formula  space group  case  functional  N↑ − N↓ in the atom's Voronoi cell [electrons]
4H-SiC  P63mc  interstitial C next to interstitial C, 4H polytype, charge +1, spin 1/2, about Cs symmetry, nucleus: C with 2 C at 1.32 to 1.43 Å and 2 Si at 1.81 to 2.06 Å, part of the defect, 1.32 Å from the atom with the most spin  r2SCAN on HSE06 geometries  0.112